We ran PBE0-D3(BJ) on the gas-phase reaction CrCp(CO)2(NO) → CrCp(CO)(NO) + CO (remark: this method missed its lab check; a ground state's spin is unsure) and found that its bond dissociation energy at 298 K (as an enthalpy) is 149.1 kJ/mol and its entropy of reaction, ΔS_rxn (T = 298 K, P = 1 bar) is 176 J/(mol K).

We ran optB88-vdW//r2SCAN+rVV10 on the reaction C4H10N* → C4H9N + H* at a full inhibitor layer of butylamine (bound by BuNH2 → C4H10N* + ½ H2; 6.1 per nm²) on clean (110) facet of W (lateral cell area: 1.48 nm²) (remark: r2SCAN+rVV10 missed its lab check on layers' densities and losses) and found that its ΔE‡ is 1.10 eV, its ΔE_rxn (adsorbed products) is 0.53 eV, its ΔE_rxn to the separated products is 1.79 eV and its by-product desorption energy is 1.26 eV.

We ran HSE06 on r2SCAN geometries on a Ga atom (bonded to 4 O; 3.89 Å from the defect) at an O vacancy (charge +2; the missing O was bonded to 2 In and 1 Zn; nearest metals In at 2.2 Å, In at 2.4 Å, Zn at 2.6 Å, Zn at 3.7 Å and Zn at 3.7 Å) in InGaZnO4 (amorphous, low density, 5.53 g/cm³) (remark: such values missed their lab check; a learned potential made the glass) and found that its ⁷¹Ga quadrupolar coupling constant C_Q is 27.2 MHz.

We ran r2SCAN ΔSCF on r2SCAN+rVV10 geometries on a Cl atom (bonded to Ge; Cl-Ge 2.13 Å; one of 3 alike) of intact adsorbed GeCl4 on amorphous Al2O3 with 7.2 OH groups/nm² (coverage 0.90 × 10¹⁴ cm⁻²) (remark: not checked against measurements; one small patch, and a learned potential made the glass; the surface is metastable, as it has a lower form; a bond of the surface opens) and found that its ΔBE(Cl 2p3/2) vs. Cl bonded to Ge in GeCl4(g) is -1.99 eV, its Cl 2p3/2 XPS shift due to initial-state effects, relative to Ge-bound Cl in GeCl4 vapor is -1.18 eV and its electronic relaxation part of the chlorine 2p3/2 XPS shift, referenced to Cl attached to Ge in GeCl4 vapour is -0.81 eV.

We ran r2SCAN+rVV10 on the reaction AsH3(g) → AsH2* + H* (dissociative adsorption; AsH2 goes to the Si atom and H to the Sb atom) at the two atoms of one dimer (bare Si and bare Sb) on clean Si(001)-(2×1) surface (2.36 nm² slab cell) and found that its TS distance between the As and Si atoms that become bonded is 2.40 angstrom, its TS distance between the H and Sb atoms that become bonded is 2.00 angstrom, its transition-state interatomic distance of the As–H bond broken in the reaction is 1.87 angstrom and its lower bound on ν‡ (imaginary mode, absolute value) is 863 cm^-1.

We ran scalar-relativistic PBE0 on an isolated pair of neutral Rh and Pt atoms (lowest electronic state found, relative to the separate atoms) (remark: not checked against measurements; lacks spin-orbit coupling, which matters here) and found that its two-body interaction energy at 1.8 Å separation is 2.081 eV, its two-body interaction energy at 2 Å separation is -1.644 eV and its two-body interaction energy at 2.2 Å separation is -2.586 eV.

We ran PBE0-D3(BJ)//ωB97X-D3(BJ) on the gas-phase DI channel e⁻ + ZrCl3(NH2) → 2e⁻ + ZrCl2(NH2)⁺ + Cl (remark: not checked against measurements) and found that its thermodynamic threshold (T = 0 K) is 12.03 eV.

When the reaction Si3H8(g) → Si2H5* + SiH3* (dissociative adsorption) at the two atoms of the upper terrace's last dimer (bare Si and bare Si) on otherwise hydrogen-covered silicon (001)-(2×1) surface with SB steps in the rebonded configuration (4.73 nm² slab cell) is calculated with r2SCAN+rVV10, the minimum length of the two newly formed Si-Si bonds in the product state is 2.34 angstrom and the product Si-Si bond distance (longer of the two bonds formed) is 2.36 angstrom.

We ran r2SCAN+rVV10 on a shorted capacitor of polar (Pca21) Hf0.5Zr0.5O2 (001) between Ta-ended TaN(111) electrodes (8 cation planes thick, ordered alloy, rock-salt TaN strained to fit the film, abrupt single-domain model, polarization counted from cubic fluorite, polarized from bottom to top, with one O vacancy in the outermost layer at the bottom interface, one per 79 Å², neutral cell, planes counted from the interface that the polarization points away from) (remark: not checked against measurements; an electrode reconstructed) and found that its layer-averaged cation Bader charge (cation layer 7) is 2.66 e and its layer-averaged cation Bader charge (cation layer 8) is 2.15 e.

We ran transition-state theory on r2SCAN+rVV10 on the reaction Hf(OtBu)4 → C16H35HfO4* + H* (by C-H scission; Hf(OtBu)4 = tetrakis(tert-butoxo)hafnium) on bare C54-TiSi2(001) (1.57 nm² cell, gas at 10 Pa) (remark: this method missed its lab check on sticking probabilities; assumes that the H is carried off; the slab has a lower form; with estimated vibrations) and found that its log10 of net reaction events per site per second at 150 °C, disregarding competing reactions is 3.5, its log10 of net reaction events per site per second at 250 °C, disregarding competing reactions is 4.0, its log10 of net reaction events per site per second at 350 °C, disregarding competing reactions is 4.0 and its log10 of net reaction events per site per second at 450 °C, disregarding competing reactions is 4.0.

When the gas-phase dissociative electron attachment e⁻ + Si(iPr)F2 → Si(iPr)F + F⁻ is calculated with B2GP-PLYP-D3(BJ)//ωB97X-D3(BJ) (remark: not checked against measurements), the thermodynamic threshold (T = 0 K) is 1.89 eV.

When F interstitial in amorphous Ga-Zn-O (Ga:Zn = 1:5) (site where it relaxes to a fluoride ion in charge state -1, F coordinated to two Zn atoms at 1.98 and 2.05 Å, EF at the CBM, relative to ½F2) is calculated with DFT (r2SCAN) (remark: a learned potential made the glass; not checked against measurements; one site in one model), the E_f (q = -1) is -3.50 eV.

We ran RPBE on Cl at the coincidence-site interface formed by Ir(111) and wurtzite-type AlN(000-1) with N termination (1 solute per 0.77 nm², 4:3 surface unit cell match, twist angle 30°, AlN strain 1% and 1%) (remark: the same calculation in r2SCAN missed its lab check; an idealized interface, with no sites tried inside the AlN; includes a transfer of charge that parted faces wouldn't have) and found that its Rice-Wang change in cleavage work per impurity atom (negative when embrittling), impurity left on the AlN side of the cleaved interface is -3.11 eV.

When Ru(acetylacetonato)2 on (0001)-oriented Ru with predeposited Si at an areal density of 15.7 atoms/nm² (1.59 nm² cell, acac: acetylacetonate) is calculated with rev-vdW-DF2 (remark: the search may have missed a lower arrangement of the layer), the nearest-neighbour Ru_ads–Si_surf distance is 2.30 angstrom, the nearest-neighbour O_ads–Si_surf distance is 1.69 angstrom, the r_max(C–C), adsorbate-internal bonds is 1.51 angstrom, the max. Ru-O bond length (adsorbate) is 2.30 angstrom and the max. C-O bond length (adsorbate) is 1.36 angstrom.

We ran DFT (r2SCAN) on molybdenum (Im-3m) (constant hydrostatic P = 4 GPa, tension ∥ [111], other σij relaxed, σ and ε referenced to the state under P alone) and found that its shortest Mo–Mo bond length at peak stress among bonds present in the unstrained crystal is 2.64 angstrom and its longest Mo–Mo bond length at peak stress (bonds as defined in the unstrained crystal) is 3.40 angstrom.

When the reaction HfCl4 → HfCl3* + Cl* on clean TiN(100) (lateral cell area: 1.16 nm²) is calculated with r2SCAN+rVV10 (remark: this method missed its lab check on barriers), the surface reaction barrier starting from the adsorbed state is 1.63 eV and the transition-state energy relative to the separated reactants is -2.05 eV.